{"compound": "low-density amorphous InGaZnO₄ (4.75 g/cm³)", "system": "Zn atom (bonded to 4 O at 1.94 to 2.04 Å), defect-free, quenched sample 3", "method": "r2SCAN", "remark": "such values missed their lab check; a learned potential made the glass; the sign means little, as η is near 1", "⁶⁷Zn quadrupolar coupling constant C_Q [MHz]": 19.9, "EFG asymmetry parameter η": 0.94}